Computed values

ordered ZrTa₀.₅Nb₂.₅Se₆ (P1) was studied in HSE06, where its theoretical smallest direct gap equals 1.123 eV. PdIn₂ (Fm-3m) was studied in LDA, where its volume equals 20.8 Å³ per atom.